* InGaZnO4 in the amorphous phase, O atom (bonded to 1 In, 1 Ga and 2 Zn; 3.98 Å from the defect) at interstitial H (charge -1; as H on metal; nearest metals Zn at 1.7 Å, Zn at 1.7 Å, Ga at 2.2 Å, In at 2.8 Å and In at 3.0 Å): r2SCAN meta-GGA (remark: such values missed their lab check; a learned potential made the glass; usually not the lowest form at this charge) ¹⁷O NMR quadrupolar coupling parameter C_Q 3.33 MHz, EFG asymmetry parameter η 0.21